{"compound": "GaN capped with Si3N4 on its polar surfaces", "system": "Ga atom (bonded to 3 N at 1.96 to 2.09 Å and 1 Ga at 2.65 Å; 1.8 Å from the defect's centre; 6.2 Å into the GaN from the interface at the Ga face (0001) of GaN) at an N vacancy (charge -1; 6.0 Å into the GaN from the interface at the N face (000-1) of GaN) in a stack", "method": "HSE06 ΔSCF", "remark": "atoms' shifts narrowly missed their lab check; one small model of the interface", "defect-induced shift in the Ga 2p binding energy of the same atom [eV]": -0.82}